When hexagonal HfCuO$_3$ in No. 194 is calculated with r2SCAN+U, the E$_f$ is -2.4 eV/atom. When Li2FeF4 in Cmcm is calculated with r2SCAN+U, the E$_f$ is -2.8 eV/atom. We ran r2SCAN on FeRhSb in F-43m and found that its E$_f$ is -0.2 eV/atom. When orthorhombic In$_2$Ca$_2$SrN$_4$ in No. 65 is calculated with r2SCAN, the E$_f$ is -0.6 eV/atom. When tetragonal Fe$_4$WB$_2$P in No. 140 is calculated with r2SCAN, the E$_f$ is -0.2 eV/atom. We ran r2SCAN on hexagonal Ga$_2$Ni$_3$Ge in No. 189 and found that its E$_f$ is -0.2 eV/atom. We ran r2SCAN+rVV10 on rhombohedral ZnAg$_4$S$_3$ in No. 166 and found that its E$_f$ is -0.1 eV/atom. We ran r2SCAN on triclinic Zn$_3$Ba$_3$N$_4$ in No. 2 and found that its E$_f$ is -0.5 eV/atom. We ran r2SCAN on hexagonal SnNaAs in No. 186 and found that its E$_f$ is -0.4 eV/atom. When orthorhombic SrGePN$_3$ in No. 19 is calculated with r2SCAN, the E$_f$ is -0.7 eV/atom. When rhombohedral Zr$_2$Hf$_6$C in No. 160 is calculated with r2SCAN, the E$_f$ is -0.2 eV/atom. When monoclinic SnZnAg$_2$S$_3$ in No. 6 is calculated with r2SCAN+rVV10, the E$_f$ is -0.5 eV/atom. When triclinic YIF$_8$ in No. 2 is calculated with r2SCAN+rVV10, the E$_f$ is -2.8 eV/atom. We ran r2SCAN on triclinic WZrMgN$_4$ in No. 2 (no spin) and found that its E$_f$ is -1.0 eV/atom. We ran r2SCAN on monoclinic AlGa$_3$O$_3$ in No. 12 and found that its E$_f$ is -1.9 eV/atom. We ran r2SCAN on antifluorite Be$_2$Si and found that its E$_f$ is 0.3 eV/atom. We ran r2SCAN+rVV10 on VSnAs2 in P63/mmc and found that its E$_f$ is -0.1 eV/atom. When triclinic BiInHfSe in No. 1 is calculated with r2SCAN+rVV10, the E$_f$ is -0.7 eV/atom. We ran r2SCAN+rVV10 on monoclinic Co$_2$Y$_2$Se$_5$ in No. 8 and found that its E$_f$ is -1.3 eV/atom. We ran r2SCAN on rhombohedral GeSeS$_2$ in No. 148 and found that its E$_f$ is -0.2 eV/atom. When Sc3AlN4 in P3m1 is calculated with r2SCAN, the E$_f$ is -1.9 eV/atom. We ran r2SCAN+rVV10 on monoclinic Ta$_2$FeTe$_6$ in No. 12 and found that its E$_f$ is -0.3 eV/atom. We ran r2SCAN+rVV10 on CuTi$_2$SbO$_6$ in R3 and found that its E$_f$ is -2.3 eV/atom. We ran r2SCAN+D4 on Bi2Sb2S3 in R-3m and found that its E$_f$ is -0.3 eV/atom.